DFT results

The point defect Cr(Cu) in Cu2Al2SeS3 (C2, #5) was studied in r2SCAN with HSE06 band edges, where its emission width at 300 K (electron capture at charge +1) equals 0.27 eV.
Within r2SCAN with HSE06 band edges, the point defect K(Er) in K4Er3ScO8 (potassium erbium scandium oxide) (R-3m, #166) (remark: further charges may be stable) is found to have an emission width at 300 K (electron capture at charge -1) of 0.64 eV.
Ni on Mg's site in chalcopyrite MgSiAs2 (I-42d) was studied in r2SCAN with HSE06 band edges, where its emission width at 300 K (hole capture at charge -1) equals 0.24 eV.
Within r2SCAN with HSE06 band edges, the point defect O(P) in Ca3Ge2P4 (P2_1/c, #14) (4e site (0.0, 0.56, 0.75)) is found to have an emission width at 300 K (electron capture at charge 0) of 0.40 eV.